Simulation summary

surface reaction SiH3CH2CHCH2(a) → CH2CHCH2(a) + SiH3(a) over Si-terminated PtSi(011) (axes b < a < c); rev-vdW-DF2; carbon-silicon distance in the activated complex (bond being broken) 2.11 angstrom; magnitude of the imaginary frequency at the transition state in the rigid-slab approximation 176 cm^-1; total net Bader charge of the adsorbed species in the TS geometry -0.19 e; ΔE_ZPE‡ for the forward reaction -0.05 eV